DFT-r2SCAN gives an O atom (bonded to 1 Ga and 2 Zn; 3.82 Å from the defect) at an O vacancy (charge +2; the missing O was bonded to 2 In, 1 Ga and 1 Zn; nearest metals Zn at 1.9 Å, Ga at 2.0 Å, In at 2.3 Å, In at 3.1 Å and In at 3.6 Å) in InGaZnO4 in a low-density amorphous state at 5.24 g/cm³ (remark: not checked against measurements; a learned potential made the glass; includes a lasting rearrangement of the glass; without the cell's charged background, about 0.2 eV higher per unit of positive charge; with the core hole its sign may differ) an O 1s binding energy shift in the initial-state approximation, relative to the O mean in the pristine film of 0.35 eV and a defect-induced initial-state shift in the O 1s binding energy of the same atom of 0.36 eV.